DFT results

Substitutional tungsten on the tantalum site (W_{Ta}) (site 1 of 4) in Mo₃Ta₅ (I4mm, no. 107) (1 out of 20) was studied in GGA-PBEsol, where its density of states within about 0.4 eV of the Fermi level equals 0.819 states/eV per atom.